compound, symmetry, case, theory, remark, result
BN, F-43m, "O-on-N substitution (O_N), charge state +1", HSE, -, on-site force constant of O (in any direction) 24.0 eV/Å²
a free-standing (001) film of 6 cation layers cut from polar orthorhombic (Pca21) HfO2, -, "polar axis c, 1×2 cell, with 2 × (OH⁻ added on the positive face and H⁺ added on the negative face), doped with 1 Al for Hf and 1 F for O per 52 Å² cell, dopants in the outermost cation layer at the polarization's negative face", r2SCAN+rVV10, not checked against measurements; sensitive to the arrangement of H; the k-mesh can miss a band edge, ionisation energy (polarization's positive face) 6.64 eV; ionisation energy (polarization's negative face) 6.64 eV; electron affinity (polarization's positive face) 2.37 eV; electron affinity (polarization's negative face) 2.36 eV; theoretical band gap (counting any surface states) 4.28 eV
polar orthorhombic ZrO2 (space group Pca2_1) with 3.12% of the cations replaced by Gd and 1.56% of the anions replaced by F, -, "fully relaxed, single Zr31GdO63F SQS", HSE, not checked against measurements, mean optical permittivity 4.64
"single Ag atom on a free-standing 1H-MoS2 sheet one layer thick, with one S vacancy on its upper face, stretched 2% biaxially", -, "deposited from above, final relaxed position, 80 atoms in the periodic sheet", HSE06+rVV10 on r2SCAN+rVV10 geometries, -, highest filled level relative to the vacuum (on the atom's side) -5.63 eV; lowest empty level relative to the vacuum (on the atom's side) -4.74 eV